First-principles data

Within collision-limit rate theory on PW6B95-D3(BJ)//ωB97X-D3(BJ), the gas-phase protolysis Ni(tmeda)Cl2 + HN(CH3)2 → Ni(N(CH3)2)(tmeda)Cl + HCl (tmeda: tetramethylethylenediamine) (remark: the same calculation in ωB97M-V missed its lab check on rates; no saddle was found, and the real rate may be far lower) is found to have a log10 of an upper limit on the rate constant (cm³ molecule⁻¹ s⁻¹) at 100 °C in the high-pressure limit of -31.5, a log10 of an upper limit on the rate constant (cm³ molecule⁻¹ s⁻¹) at 200 °C in the high-pressure limit of -27.1, a log10 of an upper limit on the rate constant (cm³ molecule⁻¹ s⁻¹) at 300 °C in the high-pressure limit of -24.1 and a log10 of an upper limit on the rate constant (cm³ molecule⁻¹ s⁻¹) at 400 °C in the high-pressure limit of -22.1.
the insertion channel of the gas-phase SiHCl + Ta(CH3)3Cl2 reaction leading to Ta(SiHCl2)(CH3)3Cl was studied in collision theory for hard spheres 5 Å across (remark: not checked against measurements; no saddle was found, and the real rate may be far lower; may be far slower at low pressure), where its log10 of an upper limit on the rate constant (cm³ molecule⁻¹ s⁻¹) at 100 °C in the high-pressure limit equals -9.5, its log10 of an upper limit on the rate constant (cm³ molecule⁻¹ s⁻¹) at 200 °C in the high-pressure limit equals -9.5, its log10 of an upper limit on the rate constant (cm³ molecule⁻¹ s⁻¹) at 300 °C in the high-pressure limit equals -9.4 and its log10 of an upper limit on the rate constant (cm³ molecule⁻¹ s⁻¹) at 400 °C in the high-pressure limit equals -9.4.